Computed values

Compound & Symmetry & System & Functional & Remark & Result \\
\hline
pristine Ta(110) & - & ordered monolayer of the thiol C10H5F17S (R-SH → RS* + ½ H2, R = 1H,1H,2H,2H-perfluorodecyl) & BEEF-vdW on rev-vdW-DF2 geometries & this kind of calculation missed its lab check & optimal packing density among 2.61, 3.26 and 3.72 (lowest energy per molecule) 3.26 molecules/nm² \\
wurtzite GaN & P63mc & Ge on Ga's site next to interstitial H, charge 0, Cs symmetry & HSE06 at r²SCAN's lattice & - & H–Ge bond length at the defect 1.667 Å \\
B4 ZnO & - & complex formed by tin substituting for zinc and nitrogen substituting for oxygen, net charge +1 e & r²SCAN & such values missed their lab check, which had only other elements & initial-state contribution to the Zn 2p XPS binding-energy shift from the pristine crystal, averaged over 3 atoms 2.5 Å from the defect centre 0.36 eV; Zn 2p binding energy shift relative to defect-free bulk in the initial-state approximation (single atom 3.1 Å from the defect centre) 0.62 eV; initial-state contribution to the Zn 2p XPS binding-energy shift from the pristine crystal, averaged over 4 atoms 3.5 Å from the defect centre 0.64 eV \\
TiN (100), bare & - & reaction [C4H9O3P]H* + Ru(EtCp)2 → [C4H9O3P]Ru(EtCp)* + EtCpH (Ru(EtCp)2 = bis(ethylcyclopentadienyl)ruthenium) at a full inhibitor layer of butylphosphonic acid (bound by BuPO3H2 → PC4H10O3* + ½ H2; 5.6 per nm²), less one molecule per cell,, A = 1.78 nm², P = 10 Pa & transition-state theory on optB88-vdW//r²SCAN+rVV10 & not checked against measurements; from a constrained structure, not a true saddle; the final products' energy is unknown; with estimated vibrations & log10(net TOF / s⁻¹) at 150 °C, without competing reactions -70.5; log10(net TOF / s⁻¹) at 250 °C, without competing reactions -57.2; log10(net TOF / s⁻¹) at 350 °C, without competing reactions -48.1 \\
alpha-As2Te3 & C2/m & Si on As's site, on the 4i site with 6 Te neighbours at a mean 2.87 Å & HSE06 & this method missed its lab check & highest stable defect charge state 1 e; lowest stable charge state -1 e \\
amorphous carbon-doped silicon oxide (SiCOH) with a methyl/Si molar ratio of two thirds (represented by Si$_{27}$C$_{18}$O$_{45}$H$_{54}$) & - & one Kr atom, at rest in the lowest-energy site of one cell, centered 3.06 Å from the nearest atom of the pristine glass, shortest contact Kr–H 3.27 Å & r²SCAN+rVV10 & the glass is a bond-switching model & net Bader charge of the krypton atom 0.01 e; maximum displacement d$_{max}$ of any glass atom 0.38 Å; glass strain energy 0.01 eV \\
CH$_{3}$CHCH_ads → CH$_{3}$CCH_ads + H_ads on aluminum-terminated Al$_{3}$Ta(110) & - & - & rev-vdW-DF2 & not checked against measurements & Δ$_{r}$E for separately adsorbed species 0.61 eV \\
gas-phase oxidative addition Rh(EtCp) + Si2H6 → Rh(EtCp)(SiH3)2 & - & - & r²SCAN-D4//ωB97X-D3(BJ) & the same calculation in ωB97M-V missed its lab check on transition metals' reaction enthalpies; a species has a lower, rearranged form & H(products) − H(reactants) at 298 K -257.0 kJ mol⁻¹ \\
AlNi & Pm$\bar{3}$m & antimony substituting for aluminum & r²SCAN & not checked against measurements & E$_{f}$ − E$_{f}$,min for Sb sites, Ni-rich limit bounded by zero native defect formation energy 0.00 eV; E$_{f}$ − E$_{f}$,min for Sb sites, Al-rich limit bounded by zero native defect formation energy 0.00 eV; E$_{f}$ − E$_{f}$,min for Sb sites at mid-range chemical potentials 0.00 eV \\
gaseous AlEt3(SMe2) & - & - & PBE0-D3(BJ) & - & permanent dipole moment 3.90 D; HOMO level -6.36 eV; calculated frontier orbital energy gap 5.96 eV; ZPE 712.4 kJ mol⁻¹; entropy at 298 K and standard pressure 553 J/(mol K); harmonic vibrational frequency of the most intense IR band 3068 cm⁻¹ \\
wurtzite AlN with B on 16.7% of the cation sites & - & (0001) film at -3% biaxial strain, one quasi-random Al40B8N48 cell & r²SCAN+rVV10 & - & average Z*$_{Born}$(Al) for directions perpendicular to c 2.54 e; mean Z*$_{∥}$(Al), parallel to c 2.68 e; average Z*$_{Born}$(B) for directions perpendicular to c 2.29 e; mean Z*$_{∥}$(B), parallel to c 2.45 e; average Z*$_{Born}$(N) for directions perpendicular to c -2.50 e; mean Z*$_{∥}$(N), parallel to c -2.64 e \\
bare Ru(0001) surface & - & reaction Ru(EtCp)(dmpd) → C14H19Ru* + H* (by C-H scission; Ru(EtCp)(dmpd) = (2,4-dimethylpentadienyl)(ethylcyclopentadienyl)ruthenium) at a full inhibitor layer of (dimethylamino)trimethylsilane (bound by SiMe3(NMe2) → SiC5H14N* + ½ H2; 1.9 per nm²), A = 1.57 nm², P = 10 Pa & transition-state theory on r²SCAN+rVV10 & not checked against measurements; assumes that the H is carried off; the inhibitors move aside, over an unknown barrier; with estimated vibrations & log10(net TOF / s⁻¹) at 150 °C, without competing reactions -3.8; log10(net TOF / s⁻¹) at 250 °C, without competing reactions -3.3; log10(net TOF / s⁻¹) at 350 °C, without competing reactions -2.9 \\